Simulation summary

* trigonal Co3Fe2Ge (No. 164): PET-OMat-S (machine-learned potential) (remark: without LO-TO splitting) maximum zone-center phonon frequency (no LO-TO splitting) 257 1/cm
* trigonal RhLiRb2Br6 (No. 164): PBEsol (remark: without LO-TO splitting) maximum zone-center phonon frequency (no LO-TO splitting) 291 1/cm
* trigonal MoWC (No. 164): PBEsol (remark: without LO-TO splitting) maximum zone-center phonon frequency (no LO-TO splitting) 638 1/cm
* orthorhombic Ni3PtFe3Mn (No. 44): MACE-MPA-0 (machine-learned potential) (remark: without LO-TO splitting) maximum zone-center phonon frequency (no LO-TO splitting) 255 1/cm
* tetragonal AgNa2PO4 (No. 121): PBEsol (remark: without LO-TO splitting) maximum zone-center phonon frequency (no LO-TO splitting) 967 1/cm
* tetragonal Nb4TaSi3 (No. 140): PBEsol (remark: without LO-TO splitting) maximum zone-center phonon frequency (no LO-TO splitting) 417 1/cm
* tetragonal GaCoMo (No. 107): PET-OMat-S (machine-learned potential) (remark: without LO-TO splitting) maximum zone-center phonon frequency (no LO-TO splitting) 240 1/cm
* hexagonal VTa3N4 (No. 187): SevenNet-0+D3(BJ) (machine-learned potential) (remark: without LO-TO splitting) maximum zone-center phonon frequency (no LO-TO splitting) 604 1/cm
* trigonal In3Co2 (No. 164): PBEsol (remark: without LO-TO splitting) maximum zone-center phonon frequency (no LO-TO splitting) 230 1/cm
* tetragonal CrBa2O3F (No. 129): PET-OMat-S (machine-learned potential) (remark: without LO-TO splitting) maximum zone-center phonon frequency (no LO-TO splitting) 575 1/cm
* trigonal Ag3Au2La4 (No. 164): PET-OMAD-S (machine-learned potential) (remark: without LO-TO splitting) maximum zone-center phonon frequency (no LO-TO splitting) 127 1/cm
* monoclinic Zn2Ag2Au3 (No. 12): MACE-MPA-0 (machine-learned potential) (remark: without LO-TO splitting) maximum zone-center phonon frequency (no LO-TO splitting) 147 1/cm
* rhombohedral Zn3AuMg4 (No. 166): PET-MAD-S 1.6 (machine-learned potential) (remark: without LO-TO splitting) maximum zone-center phonon frequency (no LO-TO splitting) 247 1/cm
* ZrNi2In5 (I4/mmm): PBEsol (remark: without LO-TO splitting) maximum zone-center phonon frequency (no LO-TO splitting) 193 1/cm
* tetragonal BiNiO4 (No. 109): PBEsol (remark: without LO-TO splitting) maximum zone-center phonon frequency (no LO-TO splitting) 675 1/cm
* Mo3GeSi5 (Imm2): PBEsol (remark: without LO-TO splitting) maximum zone-center phonon frequency (no LO-TO splitting) 431 1/cm